Calculated properties

With r²SCAN+rVV10, we obtain for antipolar orthorhombic (Pbca) Hf0.5Zr0.5O2 with Sn on 18.8% of the cation sites (stress-free, one quasi-random Hf13Zr13Sn6O64 cell) (remark: not checked against measurements) a shortest edge of the pseudocubic cell of 5.008 Å, a middle edge of the pseudocubic cell of 5.063 Å and a longest edge of the pseudocubic cell of 5.228 Å.
Calculations on (Y, Sc)-codoped HfO2 in the antipolar Pbca structure (3.12% and 3.12% cation substitution, respectively, with compensating vacancies at 1.56% of O sites) (stress-free, one quasi-random Hf30YScO63 cell) with DFT (LDA) (remark: not checked against measurements) yield a shortest edge of the pseudocubic cell of 4.960 Å, a middle edge of the pseudocubic cell of 5.022 Å and a longest edge of the pseudocubic cell of 5.180 Å.
Calculations on vacancy-compensated La-doped ZrO2 (monoclinic, P21/c) with 6.25% La on cation sites and 1.56% vacancies on O sites (stress-free, one quasi-random Zr30La2O63 cell) with DFT (LDA) (remark: not checked against measurements) yield a shortest edge of the pseudocubic cell of 5.106 Å, a middle edge of the pseudocubic cell of 5.220 Å and a longest edge of the pseudocubic cell of 5.246 Å.
Calculations on orthorhombic antipolar HfO2 (space group No. 61, Pbca) containing titanium on 37.5% of its cation sites (stress-free, one quasi-random Hf20Ti12O64 cell) with DFT (LDA) (remark: not checked against measurements) yield a shortest edge of the pseudocubic cell of 4.831 Å, a middle edge of the pseudocubic cell of 4.905 Å and a longest edge of the pseudocubic cell of 5.078 Å.
Calculations on Al-doped antipolar orthorhombic Pbca HfO2 with 6.25% Al on the cation sites and 1.56% charge-compensating O vacancies on the O sites (clamped to the polar phase's (001) plane at +1% biaxial strain, in its own lowest orientation, one quasi-random Hf30Al2O63 cell) with DFT (r2SCAN) (remark: not checked against measurements) yield a shortest edge of the pseudocubic cell of 4.951 Å, a middle edge of the pseudocubic cell of 5.060 Å and a longest edge of the pseudocubic cell of 5.296 Å.
With DFT (r2SCAN), we obtain for tetragonal (P42/nmc) ZrO2:Sb with Sb at a cation-site fraction of 6.25% and compensating V_O at an O-site fraction of 1.56% (stress-free, one quasi-random Zr30Sb2O63 cell) (remark: not checked against measurements) a shortest edge of the pseudocubic cell of 5.108 Å, a middle edge of the pseudocubic cell of 5.123 Å and a longest edge of the pseudocubic cell of 5.249 Å.
Calculations on vacancy-compensated Be-doped ZrO2 (monoclinic, P21/c) with 3.12% Be on cation sites and 1.56% vacancies on O sites (clamped to the polar phase's (001) plane at +2% biaxial strain, in its own lowest orientation, one quasi-random Zr31BeO63 cell) with DFT (LDA) (remark: not checked against measurements) yield a shortest edge of the pseudocubic cell of 5.086 Å, a middle edge of the pseudocubic cell of 5.135 Å and a longest edge of the pseudocubic cell of 5.312 Å.
Calculations on the P21/c monoclinic phase of HfO2 with Ti dopants occupying 6.25% of cation sites (clamped to the polar phase's (111) plane at +2% biaxial strain, in its own lowest orientation, one quasi-random Hf30Ti2O64 cell) with DFT (LDA) (remark: not checked against measurements) yield a shortest edge of the pseudocubic cell of 4.866 Å, a middle edge of the pseudocubic cell of 5.031 Å and a longest edge of the pseudocubic cell of 5.245 Å.
Calculations on monoclinic (P21/c) HfO2 with Sr on 6.25% of the cation sites and compensating vacancies on 3.12% of the O sites (clamped to the polar phase's (111) plane at 0% biaxial strain, in its own lowest orientation, one quasi-random Hf30Sr2O62 cell) with r²SCAN+rVV10 (remark: not checked against measurements; the monoclinic phase is strongly distorted) yield a shortest edge of the pseudocubic cell of 5.088 Å, a middle edge of the pseudocubic cell of 5.175 Å and a longest edge of the pseudocubic cell of 5.379 Å.
With DFT (r2SCAN), we obtain for monoclinic (P21/c) ZrO2 with N on 3.12% of the anion sites and H on 3.12% of the anion sites (stress-free, Zr32O60N2H2 cell) (remark: not checked against measurements) a shortest edge of the pseudocubic cell of 5.165 Å, a middle edge of the pseudocubic cell of 5.216 Å and a longest edge of the pseudocubic cell of 5.336 Å.
Calculations on ZrO2:La,Nb (6.25 and 6.25 cat%, respectively) in the monoclinic P21/c phase (clamped to the polar phase's (001) plane at +2% biaxial strain, in its own lowest orientation, one quasi-random Zr28La2Nb2O64 cell) with DFT (LDA) (remark: not checked against measurements) yield a shortest edge of the pseudocubic cell of 5.135 Å, a middle edge of the pseudocubic cell of 5.153 Å and a longest edge of the pseudocubic cell of 5.335 Å.
With DFT (r2SCAN), we obtain for ZrO2:Y,Mo (12.5 and 6.25 cat%, respectively) in the monoclinic P21/c phase (stress-free, one quasi-random Zr26Y4Mo2O64 cell) (remark: not checked against measurements) a shortest edge of the pseudocubic cell of 5.177 Å, a middle edge of the pseudocubic cell of 5.246 Å and a longest edge of the pseudocubic cell of 5.347 Å.
Calculations on vacancy-compensated Ca-doped HfO2 (monoclinic, P21/c) with 6.25% Ca on cation sites and 3.12% vacancies on O sites (clamped to the polar phase's (001) plane at -2% biaxial strain, in its own lowest orientation, one quasi-random Hf30Ca2O62 cell) with DFT (LDA) (remark: not checked against measurements) yield a shortest edge of the pseudocubic cell of 4.881 Å, a middle edge of the pseudocubic cell of 5.086 Å and a longest edge of the pseudocubic cell of 5.326 Å.
With r²SCAN+rVV10, we obtain for tetragonal (P42/nmc) HfO2:Bi with Bi at a cation-site fraction of 6.25% and compensating V_O at an O-site fraction of 1.56% (stress-free, one quasi-random Hf30Bi2O63 cell) (remark: not checked against measurements; the tetragonal cell is distorted, and is tetragonal only on average) a shortest edge of the pseudocubic cell of 5.091 Å, a middle edge of the pseudocubic cell of 5.101 Å and a longest edge of the pseudocubic cell of 5.168 Å.
Calculations on tetragonal P42/nmc ZrO2 with In and Ta substituting 12.5% and 12.5% of the cations, respectively (stress-free, one quasi-random Zr24In4Ta4O64 cell) with DFT (r2SCAN) (remark: not checked against measurements; the tetragonal cell has distorted in this method) yield a shortest edge of the pseudocubic cell of 5.085 Å, a middle edge of the pseudocubic cell of 5.102 Å and a longest edge of the pseudocubic cell of 5.314 Å.
Calculations on antipolar orthorhombic Pbca Hf0.5Zr0.5O2 (clamped to the polar phase's (111) plane at +2% biaxial strain, in its own lowest orientation, one quasi-random Hf16Zr16O64 cell) with DFT (r2SCAN) (remark: not checked against measurements) yield a shortest edge of the pseudocubic cell of 5.079 Å, a middle edge of the pseudocubic cell of 5.118 Å and a longest edge of the pseudocubic cell of 5.297 Å.
With r²SCAN+rVV10, we obtain for tetragonal (P42/nmc) ZrO2 with Ge on 25% of the cation sites (stress-free, one quasi-random Zr24Ge8O64 cell) (remark: not checked against measurements; the tetragonal cell is distorted, and is tetragonal only on average) a shortest edge of the pseudocubic cell of 5.006 Å, a middle edge of the pseudocubic cell of 5.039 Å and a longest edge of the pseudocubic cell of 5.262 Å.
With DFT (LDA), we obtain for the P21/c monoclinic phase of Hf0.5Zr0.5O2 with Ti dopants occupying 18.8% of cation sites (stress-free, one quasi-random Hf13Zr13Ti6O64 cell) (remark: not checked against measurements) a shortest edge of the pseudocubic cell of 5.009 Å, a middle edge of the pseudocubic cell of 5.106 Å and a longest edge of the pseudocubic cell of 5.192 Å.
With DFT (r2SCAN), we obtain for antipolar orthorhombic (Pbca) HfO2 with Sr on 3.12% of the cation sites and compensating vacancies on 1.56% of the O sites (clamped to the polar phase's (001) plane at -2% biaxial strain, in its own lowest orientation, one quasi-random Hf31SrO63 cell) (remark: not checked against measurements) a shortest edge of the pseudocubic cell of 4.935 Å, a middle edge of the pseudocubic cell of 5.154 Å and a longest edge of the pseudocubic cell of 5.259 Å.
Calculations on aluminum–silicon co-doped tetragonal ZrO2 (P42/nmc), on 6.25% and 3.12% of cation sites respectively, with 1.56% of O sites vacant as compensation (stress-free, one quasi-random Zr29Al2SiO63 cell) with r²SCAN+rVV10 (remark: not checked against measurements; the tetragonal cell is distorted, and is tetragonal only on average) yield a shortest edge of the pseudocubic cell of 5.067 Å, a middle edge of the pseudocubic cell of 5.070 Å and a longest edge of the pseudocubic cell of 5.175 Å.
Calculations on antipolar orthorhombic (Pbca) Hf0.5Zr0.5O2 with Ca on 6.25% of the cation sites and compensating vacancies on 3.12% of the O sites (stress-free, one quasi-random Hf15Zr15Ca2O62 cell) with DFT-PBEsol (remark: not checked against measurements) yield a shortest edge of the pseudocubic cell of 5.007 Å, a middle edge of the pseudocubic cell of 5.098 Å and a longest edge of the pseudocubic cell of 5.249 Å.
Calculations on monoclinic ZrO2, space group P21/c (clamped to the polar phase's (001) plane at 0% biaxial strain, in its own lowest orientation) with r²SCAN+rVV10 (remark: not checked against measurements) yield a shortest edge of the pseudocubic cell of 5.061 Å, a middle edge of the pseudocubic cell of 5.269 Å and a longest edge of the pseudocubic cell of 5.271 Å.
With DFT-PBEsol, we obtain for vacancy-compensated Y-doped ZrO2 (monoclinic, P21/c) with 6.25% Y on cation sites and 1.56% vacancies on O sites (clamped to the polar phase's (111) plane at +3% biaxial strain, in its own lowest orientation, one quasi-random Zr30Y2O63 cell) (remark: not checked against measurements) a shortest edge of the pseudocubic cell of 5.013 Å, a middle edge of the pseudocubic cell of 5.170 Å and a longest edge of the pseudocubic cell of 5.358 Å.
Calculations on P21/c monoclinic Hf0.5Zr0.5O2 with 12.5% Al and 6.25% Ti cation-site substitution and 3.12% compensating O-site vacancies (stress-free, one quasi-random Hf13Zr13Al4Ti2O62 cell) with r²SCAN+rVV10 (remark: not checked against measurements) yield a shortest edge of the pseudocubic cell of 5.070 Å, a middle edge of the pseudocubic cell of 5.100 Å and a longest edge of the pseudocubic cell of 5.268 Å.
With r²SCAN+rVV10, we obtain for HfO2:La,Nb (6.25 and 6.25 cat%, respectively) in the monoclinic P21/c phase (clamped to the polar phase's (001) plane at +2% biaxial strain, in its own lowest orientation, one quasi-random Hf28La2Nb2O64 cell) (remark: not checked against measurements) a shortest edge of the pseudocubic cell of 5.146 Å, a middle edge of the pseudocubic cell of 5.160 Å and a longest edge of the pseudocubic cell of 5.362 Å.
With DFT-PBEsol, we obtain for vacancy-compensated Lu-doped ZrO2 (monoclinic, P21/c) with 12.5% Lu on cation sites and 3.12% vacancies on O sites (stress-free, one quasi-random Zr28Lu4O62 cell) (remark: not checked against measurements) a shortest edge of the pseudocubic cell of 5.164 Å, a middle edge of the pseudocubic cell of 5.224 Å and a longest edge of the pseudocubic cell of 5.303 Å.
With DFT (LDA), we obtain for the P21/c monoclinic phase of Hf0.5Zr0.5O2 with Ge dopants occupying 6.25% of cation sites (clamped to the polar phase's (001) plane at -1% biaxial strain, in its own lowest orientation, one quasi-random Hf15Zr15Ge2O64 cell) (remark: not checked against measurements) a shortest edge of the pseudocubic cell of 4.927 Å, a middle edge of the pseudocubic cell of 5.162 Å and a longest edge of the pseudocubic cell of 5.252 Å.
Calculations on the P21/c monoclinic phase of HfO2 with Zr dopants occupying 25% of cation sites (stress-free, one quasi-random Hf24Zr8O64 cell) with DFT (LDA) yield a shortest edge of the pseudocubic cell of 5.057 Å, a middle edge of the pseudocubic cell of 5.152 Å and a longest edge of the pseudocubic cell of 5.221 Å.
With DFT (r2SCAN), we obtain for Te-substituted Hf0.5Zr0.5O2 with the tetragonal P42/nmc structure and an Te cation fraction of 3.12% (stress-free, one quasi-random Zr16Hf15TeO64 cell) (remark: not checked against measurements) a shortest edge of the pseudocubic cell of 5.090 Å, a middle edge of the pseudocubic cell of 5.091 Å and a longest edge of the pseudocubic cell of 5.231 Å.
With DFT-PBEsol, we obtain for antipolar orthorhombic (Pbca) Hf0.5Zr0.5O2 with Ge on 3.12% of the cation sites (stress-free, one quasi-random Zr16Hf15GeO64 cell) (remark: not checked against measurements) a shortest edge of the pseudocubic cell of 5.002 Å, a middle edge of the pseudocubic cell of 5.052 Å and a longest edge of the pseudocubic cell of 5.220 Å.
Calculations on tetragonal-phase HfO2 with space group P42/nmc (clamped to the polar phase's (001) plane at -1% biaxial strain, in its own lowest orientation) with DFT (r2SCAN) (remark: not checked against measurements) yield a shortest edge of the pseudocubic cell of 4.980 Å, a middle edge of the pseudocubic cell of 5.081 Å and a longest edge of the pseudocubic cell of 5.194 Å.
Calculations on the P21/c monoclinic phase of Hf0.5Zr0.5O2 with Ce dopants occupying 12.5% of cation sites (clamped to the polar phase's (001) plane at 0% biaxial strain, in its own lowest orientation, one quasi-random Hf14Zr14Ce4O64 cell) with DFT (LDA) (remark: not checked against measurements) yield a shortest edge of the pseudocubic cell of 5.050 Å, a middle edge of the pseudocubic cell of 5.230 Å and a longest edge of the pseudocubic cell of 5.270 Å.